Simulation summary

Calculations on Cu-site Ga in infinite-layer CaCuO$_2$ (1 out of 8) with LDA (remark: doubtful: it includes the strain energy of another functional's geometry) yield a substitution energy of -1.95 eV.
Calculations on Fe substituting for Cu (site 2 of 2) in Cu3PSe4 (Pmn21) (1 in 12) with MACE-MPA-0 (machine-learned potential) yield a substitution energy of 0.52 eV.
Calculations on S-site C (4-fold site) in V$_3$S$_4$ (P6$_3$/m, No. 176) (1 out of 16) with LDA (remark: doubtful: it includes the strain energy of another functional's geometry) yield a substitution energy of 3.88 eV.
Calculations on Se-site Br (next to 3 Hf) in Hf$_2$ZrS$_4$Se$_2$ (P3m1, No. 156) (1 out of 8) with rVV10 yield a substitution energy of -0.29 eV.
With HSE06, we obtain for Ga substituting for Mg in akimotoite (MgSiO3) (R-3) (1 in 14) a substitution energy of 5.23 eV.
With r²SCAN, we obtain for Pd-site Pt (next to 4 Hf and 8 Pd) in HfMnPd$_6$ (P4/mmm, No. 123) (1 out of 24) a substitution energy of -0.37 eV.
With MACE-MPA-0 (machine-learned potential), we obtain for Ge-site Sb in Ba$_4$GeTeI$_2$ (P2/m, No. 10) (1 out of 4) a substitution energy of -1.36 eV.
With PET-OMat-S (machine-learned potential), we obtain for Ni-site Al (site 1 of 2) in HfTaNi$_6$ (P$\bar{6}$m2, No. 187) (1 out of 18) a substitution energy of 0.35 eV.
With r²SCAN, we obtain for P-site Ge (site 1 of 2) in B$_7$P$_2$As$_3$Sb$_2$ (R3m, No. 160) (1 out of 6) (remark: doubtful) a substitution energy of 1.35 eV.
With PBEsol, we obtain for Br-site Te (5-fold site) in CsBeBr$_3$ (C2/m, No. 12) (1 out of 24) a substitution energy of 3.01 eV.
Calculations on As-site Si in Ga$_4$P$_2$AsSb (Pm, No. 6) (1 out of 4) with r²SCAN (remark: doubtful) yield a substitution energy of 1.21 eV.
Calculations on Ga-site Te in wurtzite GaAs (P6$_3$mc, No. 186) (1 out of 18) with MACE-MPA-0 (machine-learned potential) yield a substitution energy of 2.44 eV.
Calculations on Sc-site Ti in Sc$_3$RuGa$_3$Ge$_2$ (P31m, No. 157) (1 out of 9) with OFR2 (remark: doubtful: it includes the strain energy of another functional's geometry) yield a substitution energy of 0.88 eV.
With vdW-DF-cx, we obtain for Ta substituting for Zr (next to 3 C and 3 N) in Zr2TiCN2 (P3m1) (1 in 8) (remark: doubtful: it includes the strain energy of another functional's geometry) a substitution energy of 0.99 eV.
Calculations on Br substituting for Te (site 1 of 2) in Y8Bi3SbTe4 (R-3m) (1 in 8) with r²SCAN yield a substitution energy of 0.83 eV.
Calculations on O-site N in anti-CdI2-type Ti$_2$O (1 out of 9) with HSE06 yield a substitution energy of 1.29 eV.